{"formula": "FeCo2Si", "sg": "P4/mmm", "xc": "GGA-PBEsol", "MAE per unit volume (positive for easy-axis anisotropy) [MJ/m³]": -0.519, "orbital magnetic moment μL of the most magnetic species [Bohr magnetons]": 0.064, "Hill-averaged Poisson ratio": 0.320, "speed of sound (longitudinal, polycrystalline) [km/s]": 6.712, "polycrystalline shear wave velocity [km/s]": 3.452, "Debye characteristic temperature from elastic data [K]": 522.4}
{"formula": "Co1 Pd2 Zr1", "sg": "P4/mmm", "xc": "GGA-PBEsol", "MAE per unit volume (positive for easy-axis anisotropy) [MJ/m³]": -0.299, "orbital magnetic moment μL of the most magnetic species [Bohr magnetons]": 0.051, "Hill-averaged Poisson ratio": 0.284, "speed of sound (longitudinal, polycrystalline) [km/s]": 5.628, "polycrystalline shear wave velocity [km/s]": 3.092, "Debye characteristic temperature from elastic data [K]": 419.4}
{"formula": "MnCo3", "sg": "P-6m2", "xc": "rVV10", "remark": "doubtful", "MAE per unit volume (positive for easy-axis anisotropy) [MJ/m³]": 0.198, "orbital magnetic moment μL of the most magnetic species [Bohr magnetons]": 0.064, "Hill-averaged Poisson ratio": 0.272, "speed of sound (longitudinal, polycrystalline) [km/s]": 6.417, "polycrystalline shear wave velocity [km/s]": 3.590, "Debye characteristic temperature from elastic data [K]": 537.9}
{"formula": "Cr1 Cu3", "sg": "I4/mmm", "xc": "DFT-LDA", "MAE per unit volume (positive for easy-axis anisotropy) [MJ/m³]": -0.153, "orbital magnetic moment μL of the most magnetic species [Bohr magnetons]": -0.012, "Hill-averaged Poisson ratio": 0.311, "speed of sound (longitudinal, polycrystalline) [km/s]": 5.555, "polycrystalline shear wave velocity [km/s]": 2.911, "Debye characteristic temperature from elastic data [K]": 429.9}
{"formula": "Cd1 Mn1 Ni2", "sg": "I4/mmm", "xc": "DFT-LDA", "MAE per unit volume (positive for easy-axis anisotropy) [MJ/m³]": 0.035, "orbital magnetic moment μL of the most magnetic species [Bohr magnetons]": 0.020, "Hill-averaged Poisson ratio": 0.333, "speed of sound (longitudinal, polycrystalline) [km/s]": 5.282, "polycrystalline shear wave velocity [km/s]": 2.643, "Debye characteristic temperature from elastic data [K]": 381.0}